We ran LAK on tetragonal Ba₃HfPb₂O₉ in P4/mmm, #123 (remark: doubtful: it includes the strain energy of another functional's geometry) and found that its formation energy is -2.56 eV/atom.

We ran GGA-PBE on orthorhombic Li₂PbZrSe₄ in Pmm2, #25 and found that its formation energy is -1.06 eV/atom.

We ran SCAN on Co2AgCu in P-6m2 (remark: doubtful: it includes the strain energy of another functional's geometry) and found that its formation energy is 0.29 eV/atom.

We ran MACE-MPA-0 (machine-learned potential) on MgAl2HfO6 in Pmma (Pmma order with 33% unlike pairs) and found that its formation energy is -3.10 eV/atom.

When NbW2Mo3C6 in P3m1 is calculated with r2SCAN meta-GGA, the formation energy is -0.22 eV/atom.

When monoclinic ZrSnS₄ in P2/m, #10 is calculated with PBE+D3(BJ), the formation energy is -1.04 eV/atom.

When cubic NaAg₃Li₄S₄ in P4̄3m, #215 is calculated with WC (remark: doubtful: it includes the strain energy of another functional's geometry), the formation energy is -0.80 eV/atom.

When KCu3MnS4 in P-43m is calculated with GGA-PBEsol, the formation energy is -0.45 eV/atom.

When trigonal Pt₃SSe₅ in P3m1, #156 is calculated with PET-OMAD-S (machine-learned potential) (remark: doubtful: it includes the strain energy of another functional's geometry), the formation energy is -0.40 eV/atom.

We ran GGA-PBE on monoclinic InGaAlAs₃ in Cm, #8 (remark: doubtful: it includes the strain energy of another functional's geometry) and found that its formation energy is -0.34 eV/atom.

When orthorhombic CdZnSn₄O₁₀ in Amm2, #38 is calculated with LAK (remark: doubtful: it includes the strain energy of another functional's geometry), the formation energy is -1.81 eV/atom.

When romarchite (tin monoxide) is calculated with rev-vdW-DF2, the formation energy is -1.45 eV/atom. Measurements on it find a formation enthalpy of -285.8 kJ/mol (298 K).

When hexagonal CSiO₄ in P6₃, #173 is calculated with GGA-PBE (remark: doubtful: it includes the strain energy of another functional's geometry), the formation energy is -1.76 eV/atom.

We ran PET-OMAD-S (machine-learned potential) on trigonal Ca₂Mg₄AsBi₃ in P3m1, #156 and found that its formation energy is -0.64 eV/atom.

When ScCu2GaO4 in C2/m is calculated with SevenNet-l3i5+D3(BJ) (machine-learned potential), the formation energy is -1.85 eV/atom.

When hexagonal Na₂CdSnO₄ in P6̄m2, #187 is calculated with PBE+D3(BJ) (remark: doubtful: it includes the strain energy of another functional's geometry), the formation energy is -1.43 eV/atom.